Simulation summary

r2SCAN meta-GGA predicts that NdMgNi4 [F-43m] has a lightness in the CIE L*a*b* color space of 80, a CIELAB a* of 3, a b* value of 9 and a CIELAB chroma of 9. r2SCAN meta-GGA predicts that PdSn3 [Cmce] has a lightness in the CIE L*a*b* color space of 87, a CIELAB a* of -1, a b* value of 0.00 and a CIELAB chroma of 1. r²SCAN+rVV10 gives Sr3AgGa [Cmcm] a lightness in the CIE L*a*b* color space of 78, a CIELAB a* of 6, a b* value of 7 and a CIELAB chroma of 9. r2SCAN meta-GGA gives Sc4Cu2In5 [P2/m] a lightness in the CIE L*a*b* color space of 77, a CIELAB a* of 0.00, a b* value of 5 and a CIELAB chroma of 5. r2SCAN meta-GGA gives NiRh2Pd [P4/mmm] a lightness in the CIE L*a*b* color space of 89, a CIELAB a* of -1, a b* value of 2 and a CIELAB chroma of 2. r²SCAN+rVV10 gives Ba2Au4GeSb3 [P-4m2] a lightness in the CIE L*a*b* color space of 75, a CIELAB a* of -3, a b* value of 0.00 and a CIELAB chroma of 3. r2SCAN meta-GGA predicts that Sc6As2PTe3 [C2/m] has a lightness in the CIE L*a*b* color space of 64, a CIELAB a* of 1, a b* value of 0.00 and a CIELAB chroma of 1. r2SCAN meta-GGA gives Sr2ZnSbO6 [R-3] a lightness in the CIE L*a*b* color space of 23, a CIELAB a* of 20, a b* value of -4 and a CIELAB chroma of 20. r²SCAN+rVV10 predicts that NaCl-type plutonium bismuthide has a lightness in the CIE L*a*b* color space of 66, a CIELAB a* of 7, a b* value of 2 and a CIELAB chroma of 8. r2SCAN meta-GGA predicts that Sc2RhCuGa4 [Amm2] has a lightness in the CIE L*a*b* color space of 77, a CIELAB a* of 4, a b* value of 4 and a CIELAB chroma of 6. r2SCAN meta-GGA predicts that PdAuSe4 [P2/m] has a lightness in the CIE L*a*b* color space of 73, a CIELAB a* of 0.00, a b* value of -1 and a CIELAB chroma of 1. r2SCAN meta-GGA gives MnFePt6 [P4/mmm] a lightness in the CIE L*a*b* color space of 85, a CIELAB a* of 0.00, a b* value of 4 and a CIELAB chroma of 4. r2SCAN meta-GGA gives Sc3CoAl3Si2 [P-62m] a lightness in the CIE L*a*b* color space of 76, a CIELAB a* of 2, a b* value of -3 and a CIELAB chroma of 3. r2SCAN meta-GGA predicts that ScAu2 [I4/mmm] has a lightness in the CIE L*a*b* color space of 78, a CIELAB a* of -5, a b* value of 4 and a CIELAB chroma of 6. r2SCAN meta-GGA gives ScMgIr2 [P4/mmm] a lightness in the CIE L*a*b* color space of 79, a CIELAB a* of 0.00, a b* value of 9 and a CIELAB chroma of 9. r2SCAN meta-GGA gives Cu3Pd3Se8 [R-3m] a lightness in the CIE L*a*b* color space of 80, a CIELAB a* of -3, a b* value of 2 and a CIELAB chroma of 4. r2SCAN meta-GGA predicts that La3Y2NbN6 [C2/m] has a lightness in the CIE L*a*b* color space of 54, a CIELAB a* of -9, a b* value of -5 and a CIELAB chroma of 10. r2SCAN meta-GGA predicts that Ta4Nb3Re [P4/mmm] has a lightness in the CIE L*a*b* color space of 77, a CIELAB a* of 1, a b* value of 0.00 and a CIELAB chroma of 1. r2SCAN meta-GGA predicts that IrPtZn6 [Fmmm] has a lightness in the CIE L*a*b* color space of 83, a CIELAB a* of 3, a b* value of 4 and a CIELAB chroma of 5. r2SCAN meta-GGA predicts that MgAu4Zn2Sn [R-3m] has a lightness in the CIE L*a*b* color space of 92, a CIELAB a* of 1, a b* value of 1 and a CIELAB chroma of 1. r2SCAN meta-GGA gives MgZr7 [Fm-3m] a lightness in the CIE L*a*b* color space of 79, a CIELAB a* of 2, a b* value of 2 and a CIELAB chroma of 3. r2SCAN meta-GGA gives Hf2Ni2Bi [P4/mbm] a lightness in the CIE L*a*b* color space of 77, a CIELAB a* of 3, a b* value of 0.00 and a CIELAB chroma of 3. r2SCAN meta-GGA predicts that Ni8Ru [I4/mmm] has a lightness in the CIE L*a*b* color space of 86, a CIELAB a* of 1, a b* value of 1 and a CIELAB chroma of 1. r2SCAN meta-GGA gives AgAu5Sn6 [C2/m] a lightness in the CIE L*a*b* color space of 91, a CIELAB a* of 1, a b* value of 4 and a CIELAB chroma of 5.